{"compound": "low-density a-InGaZnO4 model with ρ = 4.75 g·cm⁻³", "system": "O atom (bonded to 1 In, 1 Ga and 1 Zn; 3.48 Å from the defect) at interstitial H (charge -1; as a hydroxyl; nearest metals Zn at 2.4 Å, In at 2.6 Å, In at 2.6 Å, In at 2.9 Å and Zn at 3.2 Å)", "method": "r2SCAN", "remark": "such values missed their lab check; a learned potential made the glass; it may ionize in a larger cell; metals trap two of the electrons, and in HSE06 such forms are almost never as stable as charge +1", "¹⁷O quadrupole coupling constant (C_Q) [MHz]": 6.10, "asymmetry parameter η of the electric field gradient tensor": 0.55}